{"compound": "NaMoO2", "space_group": "R-3m", "method": "DFT-r2SCAN", "density of states within about 0.2 eV of the Fermi level [states/eV per atom]": 0.263, "mean Fermi velocity [10⁵ m/s]": 6.434}
{"compound": "PNbS4", "space_group": "I-4", "system": "(100) facet, thickness t = 5.6 Å", "method": "DFT-r2SCAN", "remark": "doubtful: the cells may differ in a second way, such as a distortion that only some of them made, so their differences needn't come from the stated change", "surface energy [J/m²]": 0.2}
{"compound": "V2Mn", "space_group": "P-3m1", "method": "SevenNet-l3i5 (machine-learned potential)", "bulk modulus [GPa]": 175}
{"compound": "LaGe2NbO8", "space_group": "I-4m2", "method": "MACE-MPA-0 (machine-learned potential)", "energy of formation [eV per atom]": -2.4}
{"compound": "TiPtSe2Te2", "system": "Bi dopant on a Te site (next to 3 Ti) in a sheet, substituted fraction x = 1/8", "method": "DFT-PBEsol", "remark": "doubtful", "work function [eV]": 4.9}
{"compound": "2H-indium arsenide", "system": "(11-20) facet, thickness t = 8.7 Å", "method": "DFT-PBE", "electron affinity [eV]": 4.1, "measured": "InAs (F-43m): electron affinity 4.9 eV (300 K)"}
{"compound": "In4Sb3As", "space_group": "P-43m", "method": "DFT-PBE", "remark": "doubtful", "highest zone-centre vibration of the computed cell [cm⁻¹]": 175.8}
{"compound": "Al6Sb5As", "space_group": "Pm", "method": "mBJ", "computed widest gap near the Fermi level [eV]": 1.349, "computed gap between filled and empty levels [eV]": 1.349}